DFT results

* trigonal NaLi2YP2 (space group P-3m1), on the lattice of NaLi2AcP2: DFT-PBEsol mean nearest-neighbor separation 2.698 Å, mean bond length between the Y site and its 6 nearest neighbours 2.975 Å
* rhombohedral Ti2Cr2C3 (space group R-3m), on the lattice of Ti2Mo2C3: DFT-r2SCAN (remark: doubtful: the cells may be in different spin or electronic states, so their differences needn't come from the stated change) mean nearest-neighbor separation 2.071 Å, mean bond length between the Cr site and its 6 nearest neighbours 2.144 Å
* rhombohedral Sc4PdPt3 (space group R-3m), on the lattice of Sc4PdNi3: DFT-r2SCAN mean nearest-neighbor separation 2.756 Å, mean distance between the Pt site and its first-shell neighbors 2.906 Å
* wurtzite boron monophosphide, +6.75% shear strain between [1-100] and [11-20]: DFT-HSE06 mean nearest-neighbor separation 1.923 Å, min. P–1NN distance 1.923 Å, longest P bond length in the first coordination shell 1.983 Å